Formula & Symmetry & System & Functional & Remark & Result \\
\hline
ordered Ga₀.₁₂₅Al₀.₈₇₅N & Cm, No. 8 & Ti_Al defect, ordered alloy, Wyckoff position 4b, coordinated by 4 N at an average distance of 1.89 Å & DD-RSH-CAM & less sure for a partly filled d or f shell; this method missed its lab check & (0/+) donor level above the valence band 3.85 eV; (0/+) donor level below the conduction band 2.14 eV; (-/0) acceptor level above the valence band 5.41 eV; (-/0) acceptor level below the conduction band 0.58 eV \\
the gas-phase dissociation IrO2(OH) → IrO(OH) + O & - & - & PBE0-D3(BJ)//ωB97X-D3(BJ) & not checked against measurements & 0 K bond dissociation energy 4.50 eV \\
the reaction SiClN(C(CH3)(NCH3))(CH3)* → Me-amd* + SiCl* on Si-terminated MnP-type RhSi(011) (axes b < a < c) & - & Me-amd: N,N'-dimethylacetamidinate & r²SCAN+rVV10//rev-vdW-DF2 & not checked against measurements & reaction energy at infinite separation of the adsorbed species 0.53 eV \\
gas-phase dissociative ionization e⁻ + Zn(iPr) → Zn⁺ + iPr + 2 e⁻ & - & - & B2GP-PLYP-D3(BJ)//ωB97X-D3(BJ) & not checked against measurements & thermochemical reaction threshold ΔE(0 K) 9.59 eV \\
CH3CHCH2 adsorbed on Cu(111) & - & - & rev-vdW-DF2 & this method missed its lab check & surface binding energy of the adsorbate, Eb (negative if bound) -0.44 eV; E_f (vs. CH₄(g), H₂(g)) 2.40 eV \\
clean W(110) surface & - & reaction Hf(OtBu)4 → Hf(OtBu)3* + OtBu* (Hf(OtBu)4 = tetrakis(tert-butoxo)hafnium) at a full inhibitor layer of ethanol (bound by EtOH → C2H5O* + ½ H2; 6.7 per nm²), less one molecule per cell,, A = 1.48 nm² per cell & rev-vdW-DF2//r²SCAN+rVV10 & not checked against measurements; a higher saddle may lie on the way; an inhibitor lifts off the surface, over an unknown barrier; from a constrained structure, not a true saddle; includes a rearrangement of the surface; the inhibitors move aside, over an unknown barrier; the reference layer relaxed to a lower form & ETS − E(separated reactants) 1.37 eV; activation barrier relative to the adsorbed state 2.16 eV; ΔE‡ shift of the TS level by the inhibitor (inhibited − uninhibited, best site on each) 3.60 eV \\
α-AlF₃ & - & La_Al defect & HSE & a charge may not be stable & no-phonon line energy for electron trapping by the defect in charge state +1 10.01 eV; Franck-Condon shift dFC for capture of an electron by a center of charge +1 2.70 eV; average phonon energy for electron capture in charge state +1 69 meV; lower bound on the HR factor for electron capture at charge +1 39.3; classical nonradiative multiphonon (NMP) barrier for electron capture in charge state +1 4.95 eV; PL peak position for radiative electron capture by the +1 charge state 7.31 eV \\
amorphous InGaZnO4 of low density (5.24 g/cm³) & - & O atom (neighbours Ga at 1.86 Å (which has 4 O), Ga at 2.02 Å (5 O), In at 2.24 Å (6 O), In at 2.37 Å (5 O); 3.37 Å from the defect) at an O vacancy (charge 0; the missing O was bonded to 2 Ga and 1 Zn; nearest metals Zn at 1.5 Å, Ga at 1.5 Å, Ga at 2.6 Å, In at 3.3 Å and In at 3.8 Å) & r²SCAN ΔSCF & not checked against measurements; a learned potential made the glass; includes a lasting rearrangement of the glass & O 1s core-level shift (CLS) from the mean O binding energy in the pristine film -0.15 eV \\
gas-phase dissociation TaO(OMe)3 → Ta(OMe)3 + O & - & - & B2GP-PLYP-D3(BJ)//ωB97X-D3(BJ) & not checked against measurements & 0 K bond dissociation energy 7.98 eV \\
monoclinic HfO₂ & P2₁/c, No. 14 & (N_O + C_O) complex, charge 0, spin 1/2, on the O site with 4 Hf at a mean 2.20 Å and the O site with 3 Hf at a mean 2.08 Å, about C1 symmetry, nucleus: Hf with 6 O at 2.05 to 2.25 Å and 1 N at 2.55 Å, 3.87 Å from the atom with the most spin & DD-PBE0 on HSE06 geometries & this charge is never the stable one; the isotropic part lacks core polarization & isotropic component of the ¹⁷⁷Hf hyperfine tensor 11.9 MHz; ¹⁷⁷Hf anisotropic hyperfine parameter b (A∥ = a + 2b) 1.49 MHz \\
Al-substituted polar orthorhombic Hf₀.₅Zr₀.₅O₂ with Al on 6.25% of cation sites and 1.56% of the O sites vacant to compensate it & - & (111)-oriented film at 0% epitaxial strain, biaxial, one Hf₁₅Zr₁₅Al₂O₆₃ special quasirandom structure, uniform switching in which polar layers become spacers and vice versa & DFT-LDA & not checked against measurements & E_reversed − E_initial (dopants fixed in place) 25.9 meV per formula unit; c-axis spontaneous polarization, half the polarization change on switching 45.3 μC/cm2 \\
gaseous NbO2(OH) & - & name: hydroxodioxoniobium & ωB97M-V//ωB97X-D3(BJ) & not checked against measurements & VIE 10.61 eV; adiabatic IE 10.11 eV; vertical electron affinity 1.81 eV; adiabatic electron affinity Eea 1.99 eV; vertical photodetachment energy of the anion 2.14 eV \\
bare Ru(0001) & - & (cyclopentadienyl)tris(dimethylamido)hafnium adsorbed on a full inhibitor layer of (dimethylamino)trimethylsilane (bound by SiMe3(NMe2) → SiC5H14N* + ½ H2; 1.9 per nm²), 1.57 nm² cell, gas at 10 Pa & transition-state theory on optB88-vdW//r²SCAN+rVV10 & not checked against measurements; with estimated vibrations & log10 of the equilibrium fractional coverage of the molecular (non-dissociated) precursor state at 250 °C, ignoring its reactions -10.8 \\
gaseous SeHF & - & name: fluorohydridoselenium & r²SCAN-D4//ωB97X-D3(BJ) & not checked against measurements & VIE 9.81 eV; adiabatic IE 9.74 eV; vertical electron affinity 0.26 eV; vertical photodetachment energy of the anion 2.72 eV \\
β-Si3N4(0001) with 6.0 NH2 and 6.0 NH per nm² & - & N atom (in C6H18HfN3; bonded to 2 H and Hf; accepting an H bond from N) of the adsorbed product of the step N-Hf(NEtMe)3* + NH3 → N-Hf(NH2)(NEtMe)2* + HNEtMe (earlier: Hf(NEtMe)4 binds at N-H and loses NEtMe as HNEtMe), coverage 0.67 per nm² & r²SCAN ΔSCF on r²SCAN+rVV10 geometries & its lab check passed, but had no case like this; the product may have lower forms & N 1s core-electron binding energy (CEBE) from the adsorbate-free substrate's vacuum level on a scale anchored to one measured line 401.23 eV; N 1s binding energy shift relative to the substrate peak 0.81 eV; initial-state component of the N 1s binding energy shift with respect to the substrate line 0.09 eV; final-state contribution to the N 1s core-level shift relative to the substrate peak 0.72 eV \\
gas-phase DEA channel BCl₂(O₂CH) + e⁻ → BCl₂ + O₂CH⁻ & - & - & ωB97M-V//ωB97X-D3(BJ) & not checked against measurements & thermochemical reaction threshold ΔE(0 K) 2.21 eV \\
monoclinic As₂Se₃ & - & Clᵢ defect & r²SCAN+rVV10 with HSE06 band edges & a lower state may be missing & (-/+) transition level above the valence band 0.77 eV; (-/+) transition level below the conduction band 1.23 eV \\
m-phase Hf₀.₅Zr₀.₅O₂ (P21/c) with a cerium content of 6.25% of all cations & - & epitaxially strained to the (111) plane of the polar phase at +3% biaxial strain, in its own lowest-energy orientation, single Hf₁₅Zr₁₅Ce₂O₆₄ SQS & r²SCAN+rVV10 & not checked against measurements & ⟨ε^S⟩, static relative permittivity 21.1; static εzz at fixed strain, z along the film normal, the long axis at about 55° and the twofold axis at about 55° to z, and z within the obtuse angle 21.3; one third of the trace of the optical dielectric tensor 4.99; minimum principal static dielectric constant (clamped, constant strain) 17.6; intermediate principal value of the clamped static dielectric tensor 21.9; ε_max^S (static, largest principal value) 23.6 \\
amorphous form of Ga₂O₃ & - & Ga atom (bonded to 5 O; 3.93 Å from the defect) at an O vacancy holding one H (charge +1; as H on metal; the missing O was bonded to 3 Ga; nearest metals Ga at 1.7 Å, Ga at 1.9 Å, Ga at 2.5 Å, Ga at 3.1 Å and Ga at 3.5 Å) & LAK on r²SCAN geometries & such values missed their lab check; a learned potential made the glass & gallium-71 quadrupolar coupling C_Q -12.5 MHz \\
intermediate in the aqueous cleavage of the Si-H bond of SiH(GeH3)2-H (a cluster model of SiGe) by HF & - & 3 further explicit waters, etchant at 1 mol/L, associative path; at this point: adduct & B3LYP-D4/C-PCM & - & d(Si–H) for the bond to the leaving group 1.487 Å; Si–F bond distance (new bond) 1.869 Å; entering group–reaction centre–leaving group bond angle 88 degrees \\
gaseous Sn(OAc)⁻ & - & triplet, rearranged, anion of: (acetato)tin & B2GP-PLYP-D3(BJ)//ωB97X-D3(BJ) & the singlet is spin-contaminated, so the true gap is probably about twice this & relative electronic energy of the singlet (triplet = 0) 0.23 eV \\
F diffusion into the Al/Ni-terminated NiAl(110) surface & - & fluorine at 1.4 atoms per nm², moving from its lowest energy minimum at depths up to 2.15 Å to its lowest at depths of 2.15 to 4.3 Å & BEEF-vdW + harmonic transition-state theory on rescaled rev-vdW-DF2 geometries and vibrations & not checked against measurements & base-10 logarithm of the rate constant in s⁻¹ at 200 °C 7.7; base-10 logarithm of the rate constant in s⁻¹ at 300 °C 8.5; base-10 logarithm of the rate constant in s⁻¹ at 400 °C 9.1 \\
tetragonal PbTiO₃ & P4mm, No. 99 & Ru_Ti defect, atoms exchanged with reservoirs of the pure elements & HSE & a hybrid suits this metal reservoir poorly; not checked against measurements & defect formation energy with EF halfway between the VBM and CBM 7.29 eV; most stable charge state with the Fermi level at midgap 0.00 e; defect formation energy at the valence band maximum (q = +1) 6.18 eV; defect formation energy at the valence band maximum (q = 0) 7.29 eV; defect formation energy at the valence band maximum (q = -1) 9.25 eV; defect formation energy at the valence band maximum (q = -2) 11.55 eV \\
removal of one neutral hydrogen atom from AlH₂(NCO)⁺ in vacuum to leave AlH(NCO)⁺ & - & - & ωB97M-V//ωB97X-D3(BJ) & not checked against measurements & ΔE_diss(0 K) 0.28 eV \\